formula, symmetry, case, functional, surface formation energy [J/m^2]
Rb3Se2S, P-62m, (11-20) slab, r²SCAN+rVV10, 0.29